Computed values

[rev-vdW-DF2] N(CH3)2 on W(110): shortest N-W distance (adsorbate N, surface W) = 2.21 Å, longest carbon-hydrogen bond length in the adsorbate = 1.11 Å, C–N bond length in the adsorbate = 1.48 Å